Computed values

Al₂TiBr₈ [Pnnm, orthorhombic] by r2SCAN+U+rVV10 → me* along b 15 m_e, electron effective mass me* along the c direction 31 m_e, effective electron mass in the a direction 50 m_e
ScNi₂Al₅ [I4/mmm, tetragonal] by r2SCAN → bulk elastic modulus 116 GPa
SnGe₂As₄ [P-42m, tetragonal] by r2SCAN+rVV10 → formation energy per atom 0.0 eV atom⁻¹
NiRh2Ir [I4/mmm] by r2SCAN → log-log slope of magnetic moment versus volume 4.62, bulk modulus 281 GPa
Pd₅ZnAl₄ [P4/mmm, tetragonal] by r2SCAN → nearest-neighbour bond length d(Pd–Al) 2.60 angstrom, nearest-neighbour bond length d(Pd–Zn) 2.66 angstrom
C10H14N2O8P2Zn2 [P21/c] by r2SCAN+rVV10 → magnitude of the Zn quadrupole coupling constant 3.52 MHz, highest Zn NQR frequency 0.950 MHz, phosphorus electric field gradient (Vzz) -1.08 ×10²¹ V/m², EFG asymmetry (P) 0.34
C₂H₁₄F₄N₂O₂V [P-1, triclinic] by HSE06 → calculated minimum direct band gap 4.44 eV
SrPb₂IrO₆ [P2₁/c, monoclinic] by r2SCAN → unsigned on-site spin magnetic moment (Ir, w/ SOC) 0.84 Bohr magnetons, unsigned on-site spin magnetic moment (O, w/ SOC) 0.12 Bohr magnetons
Y₅NiBi₂ [Pnma, orthorhombic] by r2SCAN+rVV10 → magnetic moment 0.1 Bohr magnetons per atom
Cs4RbCd3F12 [Im-3m] by HSE06 → calculated bandgap energy 0.0 eV
Rb₃Na₂NpF₉ [P-3m1, trigonal] by r2SCAN+U → unsigned on-site spin magnetic moment (Np, w/ SOC) 2.45 Bohr magnetons, net μ_spin (SOC) 2.87 μB per formula unit
C₁₈H₁₆N₂S₄ [P2₁/c, monoclinic] by r2SCAN+rVV10 → nearest-neighbour bond length d(C–H) 1.08 angstrom, nearest-neighbour bond length d(C–N) 1.30 angstrom, NN C–C separation 1.39 angstrom, nearest-neighbour bond length d(C–S) 1.73 angstrom
AuSn3Se2 [I4/mmm] by r2SCAN+rVV10 → ε″ (interband, 3 eV) 20, ε″ (interband, 5 eV) 4.8
Rb2CdVCl6 [Fm-3m] by r2SCAN+U+rVV10 → magnetic moment 0.0 Bohr magnetons per atom
Cr2PdPt9 [P4/mmm] by r2SCAN → Bader volume averaged over Cr sites 9.4 Å^3, Bader volume averaged over Pd sites 13.7 Å^3, Bader volume averaged over Pt sites 16.3 Å^3
Sc₆Ge₂P₃Se [C2/m, monoclinic] by r2SCAN → 3d-projected electron count per Sc site in the occupied bands 1.8, band center ε_3d − EF of occupied Sc states -2.34 eV, 4s-projected electron count per Ge site in the occupied bands 1.5, band center ε_4s − EF of occupied Ge states -7.99 eV, 4p-projected electron count per Ge site in the occupied bands 3.2, band center ε_4p − EF of occupied Ge states -1.52 eV